DFT results

Q: What does r2SCAN give for silver beryllium tin sulfide (Ag2BeSnS4) (space group I-42m) (at 300 K)?
A: The lattice heat conductivity is 1.1 W/m-K, the isotopically pure lattice thermal conductivity is 1.1 W/m-K, the lattice thermal conductivity at a grain size of 100 nm is 0.91 W/m-K, the thermal diffusivity due to phonons is 0.64 mm²/s, the C_V/V is 1.74 MJ/(m³ K) and the anharmonic phonon line width in % of frequency (heat-capacity-weighted average) is 5.3.

Task: estimate the r2SCAN result for YBO3 (space group R-3c) (at 600 K).
Answer: a-axis lattice thermal conductivity 3.4 W/m-K, κ_ph ∥ b 3.4 W/m-K and lattice part of the thermal conductivity along c 3.2 W/m-K